Simulation summary

According to r2SCAN meta-GGA, the Mössbauer signal from 99Ru nuclei in GaRu2La2 (space group Cmce) has a Ru isomer shift δ (vs. Ru metal) of -0.16 mm/s, a ruthenium nuclear quadrupole coupling e²Qq of -1.18 mm/s, a main component Vzz of the EFG tensor at Ru of -15.2 ×10²¹ V/m² and a ηQ(Ru) of 0.43.

According to r2SCAN meta-GGA, the Mössbauer signal from 99Ru nuclei in Ru2CoLa8 (space group C2/m) has a Ru isomer shift δ (vs. Ru metal) of 0.18 mm/s, a ruthenium nuclear quadrupole coupling e²Qq of -1.01 mm/s, a main component Vzz of the EFG tensor at Ru of -13.0 ×10²¹ V/m² and a ηQ(Ru) of 0.08.

According to r2SCAN meta-GGA, the Mössbauer signal from 99Ru nuclei in RuNb3P6O24 (space group R3) has a Ru isomer shift δ (vs. Ru metal) of -0.65 mm/s, a ruthenium nuclear quadrupole coupling e²Qq of 1.50 mm/s, a main component Vzz of the EFG tensor at Ru of 19.4 ×10²¹ V/m² and a ηQ(Ru) of 0.00.

At the r2SCAN meta-GGA level, the 99Ru Mössbauer spectrum of Ba3YRu2O9 (space group P63/mmc) shows a Ru isomer shift δ (vs. Ru metal) of -0.06 mm/s, a ruthenium nuclear quadrupole coupling e²Qq of -0.74 mm/s, a main component Vzz of the EFG tensor at Ru of -9.57 ×10²¹ V/m² and a ηQ(Ru) of 0.00.

At the r2SCAN meta-GGA level, the Mössbauer signal from 99Ru nuclei in Ru4ThSb12 (space group Im-3) shows a Ru isomer shift δ (vs. Ru metal) of -0.50 mm/s, a ruthenium nuclear quadrupole coupling e²Qq of 0.38 mm/s, a main component Vzz of the EFG tensor at Ru of 4.92 ×10²¹ V/m² and a ηQ(Ru) of 0.00.

According to r2SCAN meta-GGA, the Mössbauer signal from 99Ru nuclei in PtRuFeTa (space group Pmmm) has a Ru isomer shift δ (vs. Ru metal) of -0.15 mm/s, a ruthenium nuclear quadrupole coupling e²Qq of -0.35 mm/s, a main component Vzz of the EFG tensor at Ru of -4.47 ×10²¹ V/m² and a ηQ(Ru) of 0.94.

At the r2SCAN meta-GGA level, the 99Ru Mössbauer spectrum of Ra2MgRuO6 (space group Fm-3m) shows a Ru isomer shift δ (vs. Ru metal) of 0.21 mm/s, a ruthenium nuclear quadrupole coupling e²Qq of -0.47 mm/s, a main component Vzz of the EFG tensor at Ru of -6.02 ×10²¹ V/m² and a ηQ(Ru) of 0.00.

According to r2SCAN meta-GGA, the 99Ru Mössbauer spectrum of Ru2HfSb (space group P4/mmm) has a Ru isomer shift δ (vs. Ru metal) of -0.51 mm/s, a ruthenium nuclear quadrupole coupling e²Qq of -0.23 mm/s, a main component Vzz of the EFG tensor at Ru of -2.97 ×10²¹ V/m² and a ηQ(Ru) of 0.66.

At the r2SCAN meta-GGA level, the 99Ru Mössbauer spectrum of Ca2RuPt3Ge4 (space group P-4m2) shows a Ru isomer shift δ (vs. Ru metal) of -0.53 mm/s, a ruthenium nuclear quadrupole coupling e²Qq of -0.04 mm/s, a main component Vzz of the EFG tensor at Ru of -0.47 ×10²¹ V/m² and a ηQ(Ru) of 0.00.

At the r2SCAN meta-GGA level, the Mössbauer signal from 99Ru nuclei in RuMg2Sc3 (space group Cmmm) shows a Ru isomer shift δ (vs. Ru metal) of 0.07 mm/s, a ruthenium nuclear quadrupole coupling e²Qq of 0.23 mm/s, a main component Vzz of the EFG tensor at Ru of 2.96 ×10²¹ V/m² and a ηQ(Ru) of 0.83.

According to r2SCAN meta-GGA, the Mössbauer signal from 99Ru nuclei in IrRu2V5 (space group I4/mmm) has a Ru isomer shift δ (vs. Ru metal) of 0.08 mm/s, a ruthenium nuclear quadrupole coupling e²Qq of -0.04 mm/s, a main component Vzz of the EFG tensor at Ru of -0.46 ×10²¹ V/m² and a ηQ(Ru) of 0.00.

According to r2SCAN meta-GGA, the Mössbauer signal from 99Ru nuclei in AlMnRu2 (space group P4/mmm) has a Ru isomer shift δ (vs. Ru metal) of -0.22 mm/s.

At the r2SCAN meta-GGA level, the Mössbauer signal from 99Ru nuclei in RuPrBa2O6 (space group C2/m) shows a Ru isomer shift δ (vs. Ru metal) of 0.09 mm/s, a ruthenium nuclear quadrupole coupling e²Qq of 0.02 mm/s, a main component Vzz of the EFG tensor at Ru of 0.32 ×10²¹ V/m² and a ηQ(Ru) of 0.15.

According to r2SCAN meta-GGA, the Mössbauer signal from 99Ru nuclei in Ru2Zr13 (space group P-1) has a Ru isomer shift δ (vs. Ru metal) of 0.27 mm/s, a ruthenium nuclear quadrupole coupling e²Qq of -0.77 mm/s, a main component Vzz of the EFG tensor at Ru of -9.99 ×10²¹ V/m² and a ηQ(Ru) of 0.39.

According to r2SCAN meta-GGA, the Mössbauer signal from 99Ru nuclei in RuNbTi4 (space group C2/m) has a Ru isomer shift δ (vs. Ru metal) of 0.17 mm/s, a ruthenium nuclear quadrupole coupling e²Qq of 0.39 mm/s, a main component Vzz of the EFG tensor at Ru of 5.06 ×10²¹ V/m² and a ηQ(Ru) of 0.57.

At the r2SCAN meta-GGA level, the Mössbauer signal from 99Ru nuclei in AlZrRu2 (space group P4/mmm) shows a Ru isomer shift δ (vs. Ru metal) of -0.29 mm/s, a ruthenium nuclear quadrupole coupling e²Qq of -0.53 mm/s, a main component Vzz of the EFG tensor at Ru of -6.78 ×10²¹ V/m² and a ηQ(Ru) of 0.22.

At the r2SCAN meta-GGA level, the Mössbauer signal from 99Ru nuclei in Rh2RuMg2Sc5 (space group P4/mbm) shows a Ru isomer shift δ (vs. Ru metal) of 0.16 mm/s, a ruthenium nuclear quadrupole coupling e²Qq of -0.71 mm/s, a main component Vzz of the EFG tensor at Ru of -9.11 ×10²¹ V/m² and a ηQ(Ru) of 0.00.

According to r2SCAN meta-GGA, the 99Ru Mössbauer spectrum of Ta6NbRu2 (space group C2/m) has a Ru isomer shift δ (vs. Ru metal) of 0.01 mm/s, a ruthenium nuclear quadrupole coupling e²Qq of 0.52 mm/s, a main component Vzz of the EFG tensor at Ru of 6.67 ×10²¹ V/m² and a ηQ(Ru) of 0.03.

At the r2SCAN meta-GGA level, the 99Ru Mössbauer spectrum of YMg3Ru (space group P21/m) shows a Ru isomer shift δ (vs. Ru metal) of -0.20 mm/s, a ruthenium nuclear quadrupole coupling e²Qq of 0.89 mm/s, a main component Vzz of the EFG tensor at Ru of 11.5 ×10²¹ V/m² and a ηQ(Ru) of 0.30.

According to r2SCAN meta-GGA, the Mössbauer signal from 99Ru nuclei in RuDyB2 (space group Pnma) has a Ru isomer shift δ (vs. Ru metal) of -0.20 mm/s, a ruthenium nuclear quadrupole coupling e²Qq of 0.50 mm/s, a main component Vzz of the EFG tensor at Ru of 6.45 ×10²¹ V/m² and a ηQ(Ru) of 0.78.

According to r2SCAN meta-GGA, the Mössbauer signal from 99Ru nuclei in PtRu2La5 (space group I4/mcm) has a Ru isomer shift δ (vs. Ru metal) of 0.17 mm/s, a ruthenium nuclear quadrupole coupling e²Qq of -0.42 mm/s, a main component Vzz of the EFG tensor at Ru of -5.41 ×10²¹ V/m² and a ηQ(Ru) of 0.34.

According to r2SCAN meta-GGA, the Mössbauer signal from 99Ru nuclei in Ru2Pu2CP2 (space group C2/m) has a Ru isomer shift δ (vs. Ru metal) of -0.16 mm/s, a ruthenium nuclear quadrupole coupling e²Qq of -0.10 mm/s, a main component Vzz of the EFG tensor at Ru of -1.31 ×10²¹ V/m² and a ηQ(Ru) of 0.38.

According to r2SCAN meta-GGA, the Mössbauer signal from 99Ru nuclei in GaMnRu2 (space group P4/mmm) has a Ru isomer shift δ (vs. Ru metal) of -0.32 mm/s, a ruthenium nuclear quadrupole coupling e²Qq of -0.15 mm/s, a main component Vzz of the EFG tensor at Ru of -1.92 ×10²¹ V/m² and a ηQ(Ru) of 0.00.

According to r2SCAN meta-GGA, the Mössbauer signal from 99Ru nuclei in Ru2SmCP (space group Cmcm) has a Ru isomer shift δ (vs. Ru metal) of -0.27 mm/s, a ruthenium nuclear quadrupole coupling e²Qq of 0.38 mm/s, a main component Vzz of the EFG tensor at Ru of 4.92 ×10²¹ V/m² and a ηQ(Ru) of 0.85.